Simulation summary

PET-OMat-S (machine-learned potential) gives Pt3Ni2CuAl6 (Cmmm) (-0.75% biaxial strain in the (001) plane) a strain energy per atom of 0.282 meV atom⁻¹ and a ⟨σ_∥⟩ (tension positive) of -0.438 GPa.

DFT-PBEsol predicts that orthorhombic NiFe13 (Amm2) (+1.5% biaxial strain in the (100) plane, other dimensions held) (remark: doubtful) has a total magnetic moment per atom of 0.11 μB per atom.

SevenNet-0+D3(BJ) (machine-learned potential) predicts that monoclinic AlScLa2O6 (C2/m) has an atomic volume of 12.0 Å³/atom.

DFT (LDA) gives InSn2 (I4/mmm) an atomic volume of 25.6 Å³/atom.